Simulation summary

Formula; Symmetry; System; Method; Lattice parameter a [angstrom]; Lattice parameter b [angstrom]; c [angstrom]; Mass per unit volume [g/cm3]; Mean nearest-neighbour (NN) spacing [angstrom]; Shortest center-to-vertex distance in the Fe coordination polyhedron [angstrom]
Fe3MnB4; Pm; (001) in-plane biaxial strain of -2%; DFT-PBEsol; 3.924; 2.893; 5.472; 7.103; 1.938; 2.098